Calculated properties

1. alpha-cristobalite SiO$_2$ (101) surface carrying 4.9 × 10¹⁴ single silanols/cm², band of the O-H stretch of OH bonded to Si (one mode per cell) at the reacting site after the step O-HfI3* + H2S → O-HfI2(SH)* + HI (earlier: HfI4 binds at O-H and loses I as HI), cell covering 1.6 square nanometres: r2SCAN+rVV10 (remark: the product may have lower forms) mean length of the stretching bonds 0.962 Å, Cartesian force constant between the bond's two atoms (along the bond) 49.8 eV/Å²
2. COOH on CH$_2$CHCH$_2$-precovered Ru(0001) (2.9 CH$_2$CHCH$_2$/nm²), 1.02 nm² of surface per periodic cell: r2SCAN+rVV10//rev-vdW-DF2 (remark: the same calculation in rev-vdW-DF2 missed its lab check on clean surfaces) formation energy (against H2O(g), CH4(g) and H2(g)) 1.00 eV, change in adsorption energy from the clean surface (positive if weaker) -0.11 eV
3. zincblende InP, $\mathrm{Ta_{i}}$ diffusion, path: the lowest for long-range travel, charge +4: r²SCAN migration barrier 1.88 eV
4. bare amorphous Al2O3, one impact of a neutral 25 eV Ar atom, incident along the normal, on a line that passes 0.79 Å from O 0.6 Å below the top and 0.88 Å from Al 1.2 Å below the top, slab at 0 K, depths below the host's highest atom, negative above it: r2SCAN molecular dynamics (remark: one trajectory, not a mean; a learned potential made the glass) gain in potential energy (at 56.5 fs) 13.24 eV, gain in potential energy (at 78 fs) 11.78 eV, gain in potential energy (at 99.2 fs) 12.35 eV, gain in potential energy (at 122.4 fs) 12.39 eV, gain in potential energy (at 143.9 fs) 10.16 eV, gain in potential energy (at 167 fs) 10.31 eV
5. In-Zn-O in the amorphous phase (In:Zn at. ratio 5:1), O atom (bonded to 4 In; 3.53 Å from the defect) at interstitial H (charge -1; as H on metal; nearest metals In at 1.9 Å, In at 2.0 Å, In at 2.9 Å, In at 3.1 Å and In at 3.3 Å): r²SCAN (remark: such values missed their lab check; a learned potential made the glass; usually not the lowest form at this charge; includes a lasting rearrangement of the glass) quadrupole coupling C_Q of ¹⁷O -2.39 MHz, field-gradient asymmetry η 0.36
6. reaction TiF4(g) + 3/2 Si2H6(g) → TiSi2(s) + SiF4(g) + 9/2 H2(g): optB88-vdW//rev-vdW-DF2 (remark: this method missed its lab check, putting depositions too far uphill) electronic reaction energy -1.26 eV, reaction free energy with each gas at 1 bar (200 °C) -2.60 eV, reaction free energy with each gas at 1 bar (300 °C) -2.84 eV, reaction free energy with each gas at 1 bar (400 °C) -3.10 eV
7. H$_2$O adsorbed on the Rh(100) surface: rev-vdW-DF2 shortest bond from adsorbate O to surface Rh 2.28 Å, O-H bond length within the adsorbate 0.98 Å
8. rutile SnO$_2$, defect pair of a Ta substitutional on Sn and a Zn substitutional on Sn, charge-state-specific ground-state geometry: HSEsol (remark: the supercell may bias an open shell's anisotropy; not checked against measurements) slope of the formation energy with tensile biaxial strain in the (001) plane (charge 0) -32 meV/%, slope of the formation energy with tensile strain under uniaxial stress along [100] (charge 0) -6 meV/%
9. NiAl (space group Pm-3m), randomly placed Re atoms on Ni sites, 11.8 per 100 lattice sites, or 24% of the Ni sites, atoms at rest, averaged over directions: PBEsol + Kubo-Greenwood residual resistivity 83.3 μΩ cm, residual resistivity per defect concentration 7.1 μΩ cm per % of sites
10. hydroxylated bixbyite Y2O3(111), with 3.1 bridging OH per nm², after adsorbing 3.1 HCl per nm², removal of one surface atom as YCl3(g), 1.94 nm² cell: HSE06//r2SCAN+rVV10 (remark: not checked against measurements; a rebuilt layer, which a real surface needn't reach; an upper bound) removal energy (at the easiest site found, with any ligands taken from the surface) 6.88 eV
11. β-Si3N4(0001) with 6.0 NH2 and 6.0 NH per nm², band of the symmetric C-H stretch of CH2 bonded to two C (one mode per cell) at the reacting site after the step N-H* + Si(nPr)(OMe)3 → N-Si(nPr)(OMe)2* + MeOH, 1.5 nm² cell: r2SCAN+rVV10 (remark: the product may have lower forms) mean length of the stretching bonds 1.096 Å, Cartesian force constant between the bond's two atoms (along the bond) 28.8 eV/Å²
12. step Ir(acac)3* → Ir(acac)2* + acac* on the (111) face of iridium precovered by 3.7 CO adsorbates per nm², 1.61 nm² cell, acac: acetylacetonate: optB88-vdW//rev-vdW-DF2 (remark: the same calculation in rev-vdW-DF2 missed its lab check on clean surfaces' barriers; any barrier to entering the layer is left out; DFT didn't follow the whole path) energy of the transition state relative to the gas-phase reactant -0.41 eV
13. Ir in place of one Cu atom in the top plane of the Cu(110) surface: r2SCAN+rVV10 on rescaled rev-vdW-DF2 geometries (remark: the same calculation in rev-vdW-DF2 missed its lab check on pure metals) substitution energy (Ir taken from solid Ir, Cu returned to solid Cu) 1.15 eV, segregation energy (from the like site 3.7 Å deep, negative if this site is favored) 0.97 eV
14. amorphous phase of In-Ga-Zn-O with 1:3:6 cation stoichiometry, O atom (bonded to 1 In and 2 Ga; 3.82 Å from the defect) at an O vacancy holding one H (charge +1; as H on metal; the missing O was bonded to 1 Ga and 3 Zn; nearest metals Zn at 1.6 Å, Ga at 2.3 Å, Zn at 2.5 Å, Ga at 3.0 Å and Zn at 3.2 Å): HSE06 on r2SCAN geometries (remark: such values missed their lab check; a learned potential made the glass) quadrupole coupling C_Q of ¹⁷O 5.14 MHz
15. Si$_{0.75}$Ge$_{0.25}$(001) slab with 2×1 reconstruction and H passivation of the remaining surface sites, band of the antisymmetric Si-H stretch of SiH3 bonded to Si (4 modes per cell) at the reacting site after the step Si2H6(g) → SiH3* + SiH3* (at the two atoms of one dimer (bare Si and bare Si)), cell covering 2.4 square nanometres: PBEsol (remark: the product may have lower forms) mean length of the stretching bonds 1.501 Å
16. one Cl atom on free-standing graphene with a divacancy whose 4 rim atoms each carry one H: rev-vdW-DF2 on r2SCAN+rVV10 geometries (remark: r2SCAN+rVV10 missed the one such barrier measured; the atom probably desorbs more easily than it passes; partly strain, at r2SCAN+rVV10's lattice constant) barrier to pass through the sheet from where it lands 3.61 eV
17. Be-doped Ge (Fd-3m, 6.8×10²⁰ cm⁻³, 1.56 at.% substitutional Be), periodically repeated neutral dopants, lattice constants fixed at the undoped r2SCAN values, no SOC, L-point conduction band edge: r²SCAN (remark: the same calculation in HSE06 missed its lab check) rise of the absorption edge (undoped host with as many holes in rigid bands) 0.923 eV, optical effective mass (undoped host with as many holes in rigid bands) 0.316 m_e, unscreened plasma energy (undoped host with as many holes in rigid bands) 2.44 eV
18. diamond cubic Si (space group Fd-3m), Ga on Si's site next to interstitial Ni, net spin 1 μB at charge 0 and 0 μB at charge -1: r²SCAN (remark: such energies were too low in their lab check) vertical emission energy if radiative (electron capture at charge 0) 0.32 eV, vertical photoionization energy (electron release from charge -1) 0.48 eV, vertical emission energy if radiative (hole capture at charge -1) 0.29 eV, vertical photoionization energy (hole release from charge 0) 0.45 eV
19. (CH$_3$)$_3$CNH$_2$ on NH-precovered Mo(110) (10.7 NH/nm²), 1.12 nm² of surface per periodic cell: rev-vdW-DF2 net Bader charge on the adsorbate 0.02 e, work function change on adsorption -0.40 eV, highest harmonic wavenumber of the adsorbate 3335 cm-1
20. HfN (space group Fm$\bar{3}$m), isolated [110] nanowire with a diameter of 1.05 nm, made, Hf$_{12}$N$_{12}$ per period, 24 atoms in total: RPBE on rescaled r2SCAN geometries (remark: not checked against measurements) excess energy over the bulk crystal (0 K) 0.570 eV/atom, excess energy per nominal surface area (0 K) 2.05 J/m²
21. amorphous phase of In-Ga-Zn-O with 10:1:1 cation stoichiometry, O atom (bonded to 4 In at 2.13 to 2.45 Å), defect-free, melt-quenched sample 6: LAK on r2SCAN geometries (remark: such values missed their lab check; a learned potential made the glass) quadrupole coupling C_Q of ¹⁷O 2.21 MHz
22. reaction SiH3N(CH3)2* → N(CH3)2* + SiH3* on Ru/Si-terminated CsCl-type RuSi(110) precovered with 2.1 tmm per nm², 0.97 nm² cell, tmm: trimethylenemethane: r2SCAN+rVV10//rev-vdW-DF2 (remark: the same calculation in rev-vdW-DF2 missed its lab check on clean surfaces' barriers; an adsorbed state may be short-lived; it may split as it lands; the layer rearranges into a higher form than its reference, and a lower one may exist; only an estimate, as no saddle converged) activation barrier from the adsorbed reactant 1.74 eV
23. Ru occupying an interfacial Si site in the coherent C54 TiSi$_2$(001)/O-terminated α-quartz SiO$_2$(0001) heterostructure, a single solute atom per 0.59 nm², 1:1 in-plane cell ratio, misoriented by 0.1°, SiO$_2$ strained -2.9%/-3.4%, shortest axis taken as a and longest as c: r²SCAN (remark: this method missed its lab check; an idealized interface, with no sites tried inside the SiO2; may depend strongly on the coverage; the host has moments that may be an artifact; the conductor would break within itself first; the fracture surfaces are metastable; the bare oxygen-rich face may have a lower form) Rice-Wang change in the work of separation per solute atom (negative if embrittling) (solute on the TiSi2 fracture surface) -0.25 eV, change in the work of separation per area (solute on the TiSi2 fracture surface) -0.07 J/m²
24. Al-for-Si substitution at the CSL interface of tetragonal MoSi$_2$(110) and WC-type TaN(0001) (Ta-terminated), most open Si site, solute density 1/0.71 nm⁻², coincidence cell 4:9, twist 0.1°, ε(TaN) = 2.8%, 2.5%: r²SCAN (remark: not checked against measurements; an idealized interface, with no sites tried inside the TaN) segregation energy from a substitutional site in bulk MoSi2 (negative if bound) -0.27 eV
25. WO3 (space group P21/c), vanadium (V, which isn't a vacancy) on W's site, in the growth that favours it most, with chemical potentials relative to the elements of -5.89 eV for V and -5.96 eV for W: r2SCAN with HSE06 band edges (remark: not checked against measurements) formation energy with Fermi level at valence band top (charge +3) -1.44 eV, formation energy with Fermi level at valence band top (charge +2) -0.68 eV, formation energy with Fermi level at valence band top (charge 0) 2.10 eV, formation energy with Fermi level at valence band top (charge -1) 2.92 eV
26. single Cr adatom at an A step (with a square microfacet) of Al(111): transition-state theory on PBEsol with r2SCAN+rVV10's prefactor (remark: the same calculation in r2SCAN+rVV10 missed its lab check on barriers; only a scale, as the barrier is under 3 kT) rate per path of hopping on the terrace (25 °C) 4.8e+11 s⁻¹, rate per path of hopping on the terrace (100 °C) 6.5e+11 s⁻¹, rate per path of hopping on the terrace (250 °C) 9.1e+11 s⁻¹, rate per path of hopping on the terrace (400 °C) 1.1e+12 s⁻¹
27. monoclinic HfO$_2$ (space group P2$_1$/c), defect pair of a Ca substitutional on Hf and a F substitutional on O, charge 0, spin 1/2, on the O site with 3 Hf at a mean 2.08 Å, about C1 symmetry, nucleus: Hf with 7 O at 2.02 to 2.34 Å, 2.04 Å from the atom with the most spin: DD-PBE0 on HSE06 geometries (remark: this charge is never the stable one; the isotropic part lacks core polarization) isotropic ¹⁷⁷Hf hyperfine coupling a -25.8 MHz, axial ¹⁷⁷Hf hyperfine coupling b (A∥ = a + 2b) -1.06 MHz
28. an O vacancy with Mg in place of Hf beside it near the interface of monoclinic HfO2(001) on amorphous SiO2, 0.2 Å into the monoclinic HfO2 from interface 1: HSE06 (remark: one site in one model) net spin moment (charge state -1) 1 μB, largest Hirshfeld spin of one atom, on Si (charge state -1) 0.63 μB
29. In-Zn-O in the amorphous phase (In:Zn at. ratio 1:2), O atom (bonded to 1 In and 3 Zn; 2.93 Å from the defect) at interstitial H (charge -1; as a hydroxyl; nearest metals Zn at 2.7 Å, In at 2.7 Å, Zn at 2.8 Å, Zn at 3.1 Å and Zn at 3.1 Å): r²SCAN (remark: not checked against measurements; a learned potential made the glass; it may ionize in a larger cell; metals trap two of the electrons, and in HSE06 such forms are almost never as stable as charge +1; includes a lasting rearrangement of the glass; without the cell's charged background, about 0.2 eV higher per unit of positive charge; with the core hole its sign may differ) initial-state O 1s binding-energy shift (relative to its element's mean in the defect-free film) 0.15 eV, initial-state O 1s binding-energy shift (relative to the same atom without the defect) -0.07 eV
30. gas-phase dissociative ionization e⁻ + TeMe(NEt2) → Te(NEt2) + CH3⁺ + 2 e⁻: CCSD(T)//ωB97X-D3(BJ) (remark: not checked against measurements) thermochemical threshold energy at 0 K 11.85 eV
31. In-Zn-O in the amorphous phase (In:Zn at. ratio 1:3), O atom (bonded to 1 In and 4 Zn; 2.77 Å from the defect) at an O vacancy holding one H (charge -1; as H on metal; the missing O was bonded to 1 In and 3 Zn; nearest metals Zn at 1.9 Å, Zn at 2.0 Å, Zn at 2.1 Å, In at 2.2 Å and Zn at 3.1 Å): LAK on r2SCAN geometries (remark: such values missed their lab check; a learned potential made the glass; it may ionize in a larger cell; metals trap two of the electrons, and in HSE06 such forms are almost never as stable as charge +1) quadrupole coupling C_Q of ¹⁷O -1.64 MHz
32. ordered Ga$_{0.25}$Al$_{0.75}$P (space group P$\bar{4}$3m), Ag substitutional on Al, atomically ordered alloy, each species in equilibrium with its pure elemental phase: HSE06 (remark: not checked against measurements) formation energy with Fermi level in mid gap 3.47 eV, most stable charge with Fermi level in mid gap -1 e, formation energy with Fermi level at valence band top (charge +1) 3.63 eV, formation energy with Fermi level at valence band top (charge 0) 3.83 eV, formation energy with Fermi level at valence band top (charge -1) 4.62 eV, formation energy with Fermi level at valence band top (charge -2) 5.82 eV